rev-vdW-DF2 run on C2H5* → C2H4* + H* on Si-terminated NiSi2(111) with 15.6 Si/nm² preadsorbed, in-plane cell area 1.15 nm² (remark: the barrier may be too high, as the path starts above the reactants' lowest state; the surface itself rearranges) finished: r(C···H) of the scissile bond in the transition structure = 1.85 Å, TS imaginary mode frequency with a frozen slab (absolute value) = 510 cm^-1, net atomic Bader charges summed over the adsorbate in the transition state = -0.74 e, ΔZPE‡ (forward) = -0.19 eV
RPBE//rev-vdW-DF2 run on reaction Ti(N(CH3)2)Cl* → TiCl* + N(CH3)2* on Si/Ti-terminated Ti5Si3(0001) (remark: this method puts whole depositions too far uphill; the program warned about an electronic state) finished: reaction energy for separately adsorbed reactants and products = 0.17 eV
r²SCAN+rVV10 run on fluorinated anatase TiO2(101) (10.3 F nm⁻²), reaction Ti(Me2amd)2* + F* + H(Me2amd)(g) → Ti(Me2amd)3* + HF(g) (Me2amd = N,N'-dimethylacetamidinate) at a top Ti atom (originally bonded to 4 O and 2 F), surface area of 1.16 nm² per cell (remark: not checked against measurements; a state may be metastable; crowded by its periodic images) finished: reaction energy ΔE for taking up the ligand = 1.44 eV
PBEsol ΔSCF on r²SCAN+rVV10 geometries run on clean (111) surface of copper, N atom (bonded to 2 C and Ge, and to Cu of the surface) of intact adsorbed Ge(NMe2)4, coverage 1.14 × 10¹⁴ cm⁻² (remark: not checked against measurements; the hole is probably overscreened in this small cell) finished: core-level N 1s binding-energy shift (relative to N bonded to 2 C and Ge in gaseous Ge(NMe2)4, after adding the adsorbate-free surface's work function) = 0.57 eV